Relaxed structures from a DFT study of the Ga vacancy at the Ga core of the 30° Shockley partial in GaSb (F-43m)

They can include metastable forms and reference structures, such as a clean host or a free molecule. Learned potentials proposed many of the starting structures, and made any amorphous part.

The defect in the dipole's cell (Ga287Sb288, charge +1), relaxed in r2SCAN:
575
Lattice="23.1983 -21.2788 1.0439 21.9976 21.2788 -0.9209 0 0 17.3492" pbc="T T T"
Sb 13.512 10.183 -0.385
Ga 31.081 11.046 -0.32
Ga 16.031 11.075 -0.264
Sb 16.051 13.749 -0.252
Sb 18.605 6.64 -0.196
Sb 26.135 6.617 -0.155
Ga 21.116 7.513 -0.159
Ga 28.631 7.499 -0.21
Sb 21.083 10.17 -0.184
Sb 28.592 10.151 -0.225
Ga 23.591 11.046 -0.175
Ga 18.577 14.611 -0.169
Ga 26.089 14.585 -0.174
Sb 23.713 3.083 -0.062
Ga 18.675 3.984 -0.116
Ga 26.209 3.962 -0.084
Sb 23.588 13.704 -0.147
Sb 26.115 17.242 -0.1
Sb 18.638 17.273 -0.093
Ga 21.162 18.162 -0.055
Sb 21.351 -0.449 0.084
Ga 16.465 0.449 0.068
Ga 23.848 0.429 0.069
Ga 21.501 -3.103 0.203
Sb 14.021 -0.484 0.154
Ga 14.037 -3.148 0.307
Ga 29.054 -3.111 0.286
Sb 31.687 -7.508 0.447
Sb 34.208 -3.877 0.446
Ga 11.609 -6.833 0.498
Ga 34.2 -6.559 0.549
Sb 11.626 -4.217 0.505
Sb 9.08 -7.596 0.632
Ga 6.604 -3.135 0.762
Ga 36.746 -3.017 0.898
Sb 6.646 -0.456 0.921
Ga 4.211 0.48 1.026
Sb 44.542 -0.447 1.138
Ga 42.047 0.454 1.175
Sb 36.896 -0.363 1.333
Sb 4.566 3.12 1.294
Ga 7.121 3.987 1.37
Sb 7.179 6.648 1.478
Ga 37.304 4.045 1.595
Sb 37.354 6.687 1.652
Ga 9.715 7.498 1.695
Sb 12.36 3.043 1.833
Sb 34.815 3.219 1.816
Ga 32.364 7.55 1.798
Sb 32.345 10.193 1.825
Ga 12.252 11.097 1.758
Sb 14.81 6.636 1.866
Sb 17.304 10.187 1.919
Sb 10.363 -0.678 2.003
Ga 14.867 3.975 1.955
Ga 29.962 3.969 2.018
Sb 22.376 6.626 2.021
Sb 29.891 6.626 1.951
Ga 17.326 7.524 1.953
Ga 24.879 7.501 2.013
Sb 24.841 10.156 1.992
Ga 27.341 11.034 1.951
Ga 19.821 11.059 1.979
Sb 19.831 13.72 2.004
Sb 27.328 13.686 1.977
Ga 22.343 14.599 2.028
Sb 19.946 3.094 2.079
Sb 27.472 3.084 2.091
Ga 22.45 3.97 2.095
Sb 22.393 17.258 2.107
Ga 24.901 18.152 2.093
Sb 25.12 -0.457 2.248
Sb 32.481 -0.441 2.185
Ga 27.606 0.431 2.225
Ga 22.756 -17.267 2.33
Sb 17.618 -0.448 2.298
Ga 12.733 0.435 2.266
Ga 20.109 0.443 2.257
Sb 20.25 -18.166 2.359
Sb 22.831 -14.612 2.423
Ga 25.342 -13.727 2.438
Ga 22.83 -6.642 2.448
Sb 22.768 -3.987 2.384
Ga 17.758 -3.103 2.402
Ga 25.271 -3.11 2.394
Ga 17.845 -13.709 2.486
Sb 17.854 -11.059 2.52
Sb 25.367 -11.069 2.475
Ga 20.352 -10.176 2.473
Ga 27.882 -10.19 2.525
Sb 20.328 -7.523 2.461
Sb 27.874 -7.532 2.503
Ga 15.315 -6.663 2.537
Sb 15.275 -4.007 2.485
Sb 30.352 -3.985 2.496
Ga 30.388 -6.643 2.588
Ga 10.334 -3.268 2.611
Ga 32.861 -3.052 2.555
Ga 34.783 0.701 2.65
Sb 32.939 -11.101 2.691
Ga 12.85 -10.223 2.66
Sb 12.835 -7.58 2.691
Sb 35.471 -7.502 2.745
Ga 7.824 -6.723 2.818
Sb 7.838 -4.077 2.877
Ga 38 -6.645 2.961
Sb 38.055 -3.981 3.033
Ga 8.102 0.448 2.987
Ga 40.601 -3.121 3.135
Sb 3.037 -0.458 3.191
Ga 0.562 0.459 3.238
Sb 40.869 -0.465 3.356
Ga 38.401 0.408 3.425
Sb 8.429 3.064 3.526
Sb 38.538 3.091 3.708
Ga 36.115 7.56 3.837
Ga 10.997 3.88 3.924
Sb 10.993 6.571 3.896
Ga 33.63 4.166 3.988
Sb 33.596 6.774 3.982
Ga 13.512 7.499 4.009
Sb 13.513 10.178 3.953
Ga 31.093 11.05 4.018
Sb 18.596 6.638 4.143
Ga 28.638 7.511 4.124
Sb 28.599 10.163 4.111
Ga 16.035 11.059 4.079
Sb 16.057 13.726 4.097
Sb 16.153 3.092 4.169
Sb 31.215 3.086 4.182
Ga 18.667 3.979 4.225
Sb 26.144 6.623 4.183
Ga 21.11 7.513 4.18
Sb 21.081 10.172 4.153
Ga 23.591 11.05 4.162
Sb 23.595 13.711 4.189
Ga 18.579 14.597 4.179
Ga 26.102 14.594 4.163
Sb 26.147 17.254 4.235
Sb 23.722 3.088 4.277
Ga 26.216 3.968 4.253
Sb 18.638 17.257 4.261
Ga 21.156 18.152 4.292
Sb 28.816 -0.458 4.438
Sb 21.398 -0.447 4.421
Ga 16.299 0.446 4.437
Ga 23.885 0.437 4.412
Ga 31.288 0.406 4.383
Sb 23.996 -18.16 4.491
Ga 19.018 -17.266 4.547
Ga 26.518 -17.262 4.513
Ga 21.513 -3.101 4.544
Sb 13.795 -0.476 4.547
Sb 19.086 -14.61 4.635
Sb 26.595 -14.605 4.609
Ga 21.585 -13.721 4.6
Sb 21.601 -11.064 4.638
Ga 24.107 -10.182 4.64
Sb 24.089 -7.526 4.626
Ga 19.078 -6.642 4.631
Sb 19.021 -3.989 4.57
Sb 26.545 -3.996 4.584
Ga 14.01 -3.126 4.647
Ga 29.053 -3.105 4.628
Ga 29.119 -13.726 4.68
Sb 29.156 -11.062 4.707
Ga 16.608 -10.18 4.699
Sb 16.585 -7.531 4.692
Ga 26.6 -6.651 4.656
Sb 14.122 -11.085 4.793
Ga 31.681 -10.182 4.832
Sb 31.696 -7.505 4.778
Ga 11.547 -6.654 4.845
Sb 34.243 -3.884 4.783
Ga 34.216 -6.569 4.878
Sb 11.522 -3.983 4.858
Sb 9.072 -7.58 4.972
Ga 6.663 -3.151 5.095
Ga 36.815 -3.086 5.211
Sb 6.901 -0.482 5.202
Ga 34.893 0.699 5.171
Ga 4.397 0.451 5.322
Sb 44.524 -0.459 5.514
Sb 37.192 -0.463 5.619
Ga 42.059 0.457 5.569
Sb 4.589 3.108 5.621
Ga 7.133 3.978 5.689
Sb 7.189 6.642 5.803
Ga 37.353 4.069 5.892
Sb 37.372 6.704 5.983
Ga 9.72 7.497 6.025
Sb 34.889 3.199 6.075
Ga 12.252 11.095 6.094
Sb 12.321 3.025 6.19
Sb 14.796 6.621 6.21
Ga 32.355 7.577 6.18
Sb 32.343 10.211 6.185
Ga 14.846 3.953 6.301
Ga 29.954 3.977 6.332
Sb 29.887 6.634 6.292
Ga 17.316 7.512 6.297
Ga 24.881 7.502 6.35
Sb 17.301 10.176 6.264
Sb 24.84 10.157 6.329
Ga 27.34 11.029 6.292
Ga 19.82 11.051 6.32
Sb 19.835 13.712 6.347
Sb 27.322 13.681 6.322
Sb 19.952 3.097 6.414
Sb 27.471 3.085 6.435
Ga 22.454 3.974 6.432
Sb 22.378 6.629 6.357
Ga 22.347 14.597 6.366
Sb 22.401 17.256 6.445
Ga 24.909 18.156 6.423
Sb 32.773 -0.375 6.484
Sb 17.649 -0.45 6.572
Sb 25.122 -0.454 6.616
Ga 20.131 0.447 6.562
Ga 27.608 0.433 6.606
Sb 20.255 -18.16 6.698
Ga 22.76 -17.259 6.672
Sb 22.774 -3.983 6.727
Ga 17.759 -3.104 6.727
Ga 25.279 -3.107 6.736
Sb 22.832 -14.604 6.762
Ga 17.863 -13.699 6.818
Ga 25.342 -13.714 6.777
Sb 25.372 -11.057 6.812
Ga 20.358 -10.171 6.814
Sb 20.331 -7.517 6.804
Sb 27.889 -7.516 6.839
Ga 22.833 -6.638 6.79
Sb 15.277 -4.009 6.804
Sb 30.38 -3.96 6.826
Ga 12.568 0.419 6.766
Sb 17.86 -11.05 6.859
Ga 27.889 -10.177 6.864
Ga 15.322 -6.663 6.862
Ga 30.409 -6.626 6.919
Ga 32.893 -3.018 6.87
Sb 32.941 -11.102 7.026
Ga 12.853 -10.223 6.96
Sb 12.84 -7.583 6.956
Sb 35.469 -7.505 7.086
Ga 10.303 -3.263 7.136
Ga 7.819 -6.737 7.17
Ga 38.003 -6.665 7.309
Sb 7.814 -4.093 7.254
Sb 38.058 -4.005 7.388
Ga 40.597 -3.123 7.486
Sb 3.091 -0.452 7.471
Ga 0.612 0.459 7.549
Ga 7.931 0.475 7.491
Sb 10.286 -0.67 7.747
Sb 40.837 -0.46 7.735
Ga 38.383 0.491 7.798
Sb 8.39 3.087 7.882
Sb 38.538 3.142 8.046
Sb 10.982 6.58 8.238
Ga 36.124 7.572 8.173
Ga 10.974 3.894 8.274
Ga 33.647 4.039 8.275
Sb 33.635 6.686 8.307
Ga 13.505 7.503 8.348
Sb 13.51 10.183 8.293
Ga 31.083 11.044 8.374
Ga 16.034 11.06 8.424
Sb 16.057 13.729 8.449
Sb 16.17 3.089 8.505
Sb 31.2 3.114 8.521
Sb 18.603 6.643 8.482
Sb 26.137 6.62 8.524
Ga 21.114 7.515 8.517
Ga 28.633 7.499 8.469
Sb 21.082 10.172 8.494
Sb 28.594 10.151 8.451
Ga 23.589 11.047 8.501
Sb 23.587 13.705 8.531
Ga 18.581 14.6 8.518
Ga 26.088 14.585 8.503
Sb 23.719 3.085 8.616
Ga 18.673 3.988 8.56
Ga 26.214 3.966 8.597
Sb 26.114 17.242 8.578
Sb 18.644 17.26 8.606
Ga 21.168 18.155 8.632
Ga 16.46 0.451 8.743
Ga 31.464 0.472 8.662
Sb 24.006 -18.159 8.824
Ga 26.529 -17.264 8.841
Sb 14.016 -0.483 8.829
Sb 21.361 -0.444 8.769
Sb 28.959 -0.447 8.754
Ga 23.861 0.433 8.768
Ga 19.038 -17.258 8.891
Sb 26.6 -14.607 8.939
Ga 21.59 -13.716 8.941
Sb 19.009 -3.982 8.908
Sb 26.57 -3.98 8.921
Ga 21.504 -3.097 8.881
Sb 19.09 -14.602 8.974
Ga 29.126 -13.736 9.011
Sb 21.61 -11.059 8.977
Sb 29.157 -11.068 9.042
Ga 16.6 -10.18 9.036
Ga 24.115 -10.174 8.979
Sb 16.571 -7.528 9.031
Sb 24.103 -7.517 8.962
Ga 19.067 -6.637 8.97
Ga 26.615 -6.638 8.992
Ga 14.035 -3.147 8.982
Ga 29.088 -3.101 8.969
Sb 14.102 -11.059 9.13
Sb 31.691 -7.507 9.118
Sb 34.218 -3.888 9.122
Ga 31.68 -10.184 9.168
Ga 11.609 -6.831 9.174
Ga 34.209 -6.575 9.22
Sb 11.625 -4.217 9.181
Sb 9.081 -7.597 9.316
Ga 6.604 -3.135 9.439
Ga 36.779 -3.117 9.549
Sb 6.643 -0.456 9.601
Ga 4.206 0.48 9.71
Sb 44.577 -0.456 9.847
Sb 37.136 -0.471 9.935
Ga 42.096 0.453 9.915
Sb 4.563 3.12 9.971
Ga 7.12 3.987 10.045
Sb 7.178 6.649 10.153
Ga 37.384 4.065 10.267
Sb 37.373 6.704 10.322
Ga 9.714 7.498 10.37
Ga 12.248 11.1 10.435
Ga 34.891 0.696 10.485
Sb 12.358 3.044 10.508
Sb 34.873 3.293 10.5
Sb 14.808 6.638 10.542
Ga 32.385 7.523 10.51
Sb 32.353 10.173 10.517
Ga 14.865 3.976 10.63
Sb 29.898 6.628 10.631
Ga 17.325 7.522 10.634
Sb 17.304 10.184 10.607
Ga 27.341 11.033 10.628
Sb 10.361 -0.677 10.676
Ga 29.964 3.975 10.711
Sb 22.375 6.627 10.696
Ga 24.878 7.503 10.69
Sb 24.841 10.158 10.667
Ga 19.821 11.057 10.66
Sb 19.831 13.718 10.691
Sb 27.329 13.685 10.653
Ga 22.343 14.597 10.709
Sb 19.946 3.095 10.752
Sb 27.482 3.08 10.77
Ga 22.449 3.972 10.769
Sb 22.393 17.256 10.794
Ga 24.901 18.15 10.774
Sb 25.182 -0.448 10.928
Ga 12.73 0.436 10.94
Ga 20.101 0.444 10.93
Ga 27.697 0.429 10.927
Sb 20.262 -18.161 11.042
Ga 22.767 -17.263 11.01
Sb 17.612 -0.448 10.971
Sb 32.608 -0.436 10.972
Sb 22.836 -14.607 11.1
Ga 25.347 -13.722 11.113
Sb 25.373 -11.062 11.15
Ga 20.36 -10.169 11.148
Sb 20.336 -7.516 11.134
Ga 22.839 -6.634 11.122
Sb 22.781 -3.979 11.055
Ga 17.756 -3.103 11.076
Ga 25.287 -3.101 11.069
Ga 17.866 -13.699 11.16
Sb 17.862 -11.051 11.192
Ga 27.888 -10.182 11.199
Sb 27.885 -7.52 11.177
Ga 15.316 -6.664 11.211
Sb 15.274 -4.009 11.159
Sb 30.378 -3.97 11.18
Ga 12.852 -10.226 11.334
Ga 30.402 -6.634 11.263
Ga 10.333 -3.267 11.286
Ga 32.913 -3.088 11.267
Sb 32.937 -11.099 11.367
Sb 12.835 -7.583 11.366
Sb 35.46 -7.496 11.433
Ga 7.825 -6.721 11.497
Sb 7.838 -4.077 11.554
Ga 37.988 -6.644 11.652
Sb 38.027 -3.975 11.75
Ga 8.104 0.45 11.662
Ga 40.576 -3.12 11.817
Sb 3.04 -0.459 11.883
Ga 0.566 0.457 11.947
Sb 40.811 -0.458 12.051
Ga 38.326 0.434 12.248
Sb 8.43 3.066 12.2
Sb 38.537 3.121 12.419
Ga 36.123 7.545 12.52
Ga 10.997 3.882 12.6
Sb 10.992 6.574 12.571
Sb 13.511 10.184 12.63
Sb 33.632 6.679 12.675
Ga 13.511 7.502 12.684
Ga 31.097 11.044 12.698
Sb 16.152 3.091 12.842
Ga 33.67 4.036 12.791
Sb 18.597 6.635 12.819
Ga 28.641 7.509 12.804
Sb 21.083 10.17 12.83
Sb 28.6 10.161 12.785
Ga 23.591 11.049 12.838
Ga 16.03 11.071 12.762
Sb 16.046 13.743 12.788
Ga 26.104 14.592 12.838
Sb 23.722 3.087 12.947
Sb 31.21 3.088 12.878
Ga 18.666 3.976 12.899
Ga 26.218 3.966 12.931
Sb 26.145 6.622 12.856
Ga 21.109 7.511 12.856
Sb 23.598 13.709 12.866
Ga 18.57 14.609 12.857
Sb 18.619 17.271 12.946
Sb 26.151 17.253 12.911
Ga 21.142 18.155 12.971
Sb 21.4 -0.449 13.083
Sb 28.958 -0.442 13.133
Ga 16.294 0.445 13.11
Ga 23.89 0.434 13.069
Sb 23.996 -18.16 13.174
Ga 19.023 -17.261 13.229
Ga 26.518 -17.261 13.192
Sb 19.02 -3.991 13.242
Ga 21.514 -3.103 13.213
Sb 13.792 -0.477 13.221
Sb 19.09 -14.605 13.315
Sb 26.594 -14.605 13.286
Ga 21.589 -13.717 13.277
Sb 21.605 -11.059 13.314
Ga 24.112 -10.176 13.315
Sb 24.097 -7.519 13.299
Ga 19.078 -6.646 13.304
Ga 26.61 -6.641 13.332
Sb 26.562 -3.983 13.257
Ga 14.01 -3.128 13.321
Ga 29.077 -3.097 13.319
Ga 31.475 0.448 13.253
Ga 29.118 -13.727 13.356
Sb 29.153 -11.063 13.383
Ga 16.606 -10.189 13.374
Sb 16.584 -7.537 13.365
Sb 14.12 -11.096 13.467
Ga 31.677 -10.182 13.508
Sb 31.687 -7.506 13.46
Ga 11.547 -6.657 13.519
Sb 11.522 -3.985 13.532
Sb 34.225 -3.878 13.516
Sb 9.073 -7.584 13.648
Ga 34.198 -6.56 13.568
Ga 6.665 -3.149 13.77
Ga 36.76 -2.927 13.875
Sb 6.91 -0.481 13.879
Ga 4.409 0.451 14.001
Sb 44.477 -0.454 14.202
Sb 36.699 -0.236 14.204
Ga 41.989 0.453 14.278
Sb 4.593 3.109 14.298
Ga 7.136 3.98 14.364
Sb 7.19 6.644 14.479
Ga 37.236 4.048 14.594
Sb 37.356 6.69 14.672
Ga 9.721 7.5 14.7
Sb 34.894 2.88 14.793
Ga 12.251 11.102 14.772
Sb 12.322 3.025 14.865
Sb 14.797 6.621 14.884
Ga 32.374 7.538 14.855
Sb 17.302 10.177 14.937
Sb 32.348 10.183 14.852
Ga 14.847 3.952 14.975
Ga 29.956 3.974 15.042
Sb 22.378 6.625 15.03
Sb 29.889 6.629 14.966
Ga 17.317 7.511 14.971
Ga 24.881 7.5 15.022
Sb 24.841 10.154 15.002
Ga 27.34 11.028 14.965
Ga 19.82 11.053 14.993
Sb 19.835 13.715 15.018
Sb 27.324 13.68 14.995
Ga 22.347 14.597 15.039
Sb 19.951 3.093 15.086
Sb 27.469 3.079 15.106
Ga 22.453 3.97 15.103
Sb 22.4 17.257 15.115
Ga 24.909 18.156 15.095
Sb 17.647 -0.454 15.242
Ga 20.129 0.442 15.226
Ga 27.608 0.422 15.245
Sb 25.117 -0.458 15.264
Sb 33.009 -0.264 15.333
Sb 20.242 -18.162 15.385
Ga 22.75 -17.263 15.352
Sb 22.827 -14.607 15.44
Sb 22.77 -3.988 15.397
Ga 17.758 -3.109 15.399
Ga 25.275 -3.111 15.404
Ga 12.571 0.419 15.441
Ga 17.85 -13.716 15.499
Ga 25.337 -13.718 15.453
Sb 17.853 -11.062 15.536
Sb 25.369 -11.06 15.487
Ga 20.352 -10.179 15.488
Ga 27.885 -10.18 15.54
Sb 20.327 -7.523 15.477
Sb 27.884 -7.519 15.516
Ga 15.321 -6.67 15.535
Ga 22.83 -6.644 15.462
Sb 15.276 -4.014 15.477
Sb 30.381 -3.961 15.513
Ga 12.851 -10.233 15.635
Sb 12.839 -7.59 15.63
Ga 30.401 -6.623 15.602
Ga 32.857 -2.917 15.584
Sb 32.94 -11.099 15.702
Sb 35.459 -7.495 15.766
Ga 7.819 -6.732 15.84
Ga 10.306 -3.263 15.81
Sb 7.816 -4.091 15.927
Ga 37.972 -6.597 15.975
Sb 38.004 -3.914 16.055
Sb 3.089 -0.451 16.139
Ga 40.552 -3.089 16.156
Ga 0.608 0.458 16.212
Ga 7.939 0.477 16.165
Sb 10.291 -0.67 16.423
Sb 40.639 -0.42 16.396
Ga 38.093 0.495 16.417
Sb 8.394 3.089 16.557
Sb 38.49 3.138 16.73
Ga 10.977 3.895 16.948
Ga 33.677 3.965 16.905
Sb 10.984 6.582 16.912
Ga 36.1 7.559 16.855
Sb 33.627 6.635 16.985
Ga 13.507 7.503 17.022
Sb 16.172 3.088 17.178
Sb 31.2 3.076 17.197
Ga 31.348 0.398 17.254
Sb 28.86 -0.464 17.425
Sb 24.006 -18.161 17.499
Ga 26.528 -17.264 17.515
Ga 18.996 -17.27 17.569
Sb 26.599 -14.608 17.613
Ga 21.579 -13.724 17.617
Sb 24.091 -7.528 17.638
Ga 19.063 -6.644 17.644
Sb 19.005 -3.987 17.582
Sb 26.544 -3.997 17.596
Sb 19.078 -14.612 17.654
Ga 29.125 -13.737 17.686
Sb 21.601 -11.067 17.652
Sb 29.155 -11.07 17.717
Ga 16.593 -10.189 17.713
Ga 24.107 -10.184 17.654
Sb 16.567 -7.534 17.706
Ga 26.601 -6.651 17.668
Sb 14.095 -11.068 17.808
Ga 31.678 -10.184 17.844
